First-principles data

Within MACE-MPA-0 (machine-learned potential), Hf4PtAu7Al4 (space group F-43m) (far pair) is found to have a pair interaction energy E_int (negative values indicate attraction) of 0.144 eV.
Within PET-MAD-S 1.6 (machine-learned potential), Mg4Ag4Zn7Ga intermetallic (space group Immm, #71) (middle pair) is found to have a pair interaction energy E_int (negative values indicate attraction) of -0.015 eV.
B1 Ge2 Si7 Sn2 (space group P1, #1) (middle pair) was studied in HSE06 (remark: doubtful: it includes the strain energy of another functional's geometry), where its pair interaction energy E_int (negative values indicate attraction) equals 0.216 eV.
Within revTPSS, Pd7WAl16 intermetallic (space group P4/mmm, #123) (two widely spaced dopants) (remark: doubtful: it includes the strain energy of another functional's geometry) is found to have a pair interaction energy E_int (negative values indicate attraction) of -0.154 eV.
Within HSEsol, Zr10AlSn5 intermetallic (space group C2, #5) (middle pair) (remark: doubtful: it includes the strain energy of another functional's geometry) is found to have a pair interaction energy E_int (negative values indicate attraction) of 0.022 eV.
Zr9Mo3PdRh5 intermetallic (space group P312, #149) (two widely spaced dopants) was studied in HSE03 (remark: doubtful: it includes the strain energy of another functional's geometry), where its pair interaction energy E_int (negative values indicate attraction) equals -0.172 eV.
Within r2SCAN, Ga9Al6P3As10Te2 (space group P1) (far pair) (remark: doubtful: the reference from which the result counts may be unsound) is found to have a pair interaction energy E_int (negative values indicate attraction) of -0.028 eV.
Mg4 N11 P1 Sc4 Sn4 (space group P1, #1) (two solute atoms near each other) was studied in HSE06 (remark: doubtful: the reference from which the result counts may be unsound), where its pair interaction energy E_int (negative values indicate attraction) equals 0.103 eV.
Ir4 O7 Se1 (space group P1, #1) (middle pair) was studied in PET-OMat-S (machine-learned potential), where its pair interaction energy E_int (negative values indicate attraction) equals -0.645 eV.
Cd1 S2 Se10 Zn11 (space group P1, #1) (two solute atoms near each other) was studied in PBEsol (remark: doubtful: the reference from which the result counts may be unsound), where its pair interaction energy E_int (negative values indicate attraction) equals -0.034 eV.
Br1 C9 Si10 (space group Cm, #8) (two solute atoms near each other) was studied in SevenNet-l3i5 (machine-learned potential) (remark: doubtful: the cells may differ in a second way, such as a distortion that only some of them made, so their differences needn't come from the stated change), where its pair interaction energy E_int (negative values indicate attraction) equals 0.991 eV.
Within r2SCAN+D3(BJ), Bi8Se5Cl (space group R-3m) (far pair) (remark: doubtful) is found to have a pair interaction energy E_int (negative values indicate attraction) of 0.232 eV.
Within HSE06, B15 Ge1 Mg4 (space group P1, #1) (two widely spaced dopants) (remark: doubtful: it includes the strain energy of another functional's geometry) is found to have a pair interaction energy E_int (negative values indicate attraction) of -1.766 eV.
Within r2SCAN+D3(BJ)-ATM, In4 O9 P1 Zn4 (space group Cm, #8) (two widely spaced dopants) (remark: doubtful: the reference from which the result counts may be unsound) is found to have a pair interaction energy E_int (negative values indicate attraction) of -0.836 eV.
Br1 N7 Zr6 (space group R3, #146) (middle pair) was studied in rVV10 (remark: doubtful: it includes the strain energy of another functional's geometry), where its pair interaction energy E_int (negative values indicate attraction) equals -3.743 eV.
TiV13Co2 intermetallic (space group Cm, #8) (two widely spaced dopants) was studied in PET-MAD-S 1.6 (machine-learned potential) (remark: doubtful: the cells may differ in a second way, such as a distortion that only some of them made, so their differences needn't come from the stated change), where its pair interaction energy E_int (negative values indicate attraction) equals -0.358 eV.
C5 N1 Si5 W1 (space group P1, #1) (middle pair) was studied in r2SCAN-L (remark: doubtful: it includes the strain energy of another functional's geometry), where its pair interaction energy E_int (negative values indicate attraction) equals -0.010 eV.
Within PBEsol, Al1 Ga2 Ge1 In3 Sb5 (space group C2, #5) (two solute atoms near each other) is found to have a pair interaction energy E_int (negative values indicate attraction) of 0.070 eV.
Ca2 Cl1 Ge2 Hf2 O9 (space group P1, #1) (middle pair) was studied in PBEsol, where its pair interaction energy E_int (negative values indicate attraction) equals -2.194 eV.
Within r2SCAN, Mg7InCu2Ga2 intermetallic (space group P1, #1) (middle pair) (remark: doubtful) is found to have a pair interaction energy E_int (negative values indicate attraction) of -0.002 eV.
C4 P2 Sn2 Ti7 W1 (space group P3m1, #156) (middle pair) was studied in HSE06 (remark: doubtful: it includes the strain energy of another functional's geometry), where its pair interaction energy E_int (negative values indicate attraction) equals 0.026 eV.
Within PET-OMat-S (machine-learned potential), SrMo15 (space group R-3m) (far pair) is found to have a pair interaction energy E_int (negative values indicate attraction) of -0.058 eV.
Mn7RuN8 (manganese ruthenium nitride) (space group Fmmm, #69) (two solute atoms near each other) was studied in PET-OMat-S (machine-learned potential) (remark: not the ground state), where its pair interaction energy E_int (negative values indicate attraction) equals 0.078 eV.
Ru7 S1 Si8 (space group P1, #1) (two widely spaced dopants) was studied in HSE06 (remark: doubtful: it includes the strain energy of another functional's geometry), where its pair interaction energy E_int (negative values indicate attraction) equals -0.738 eV.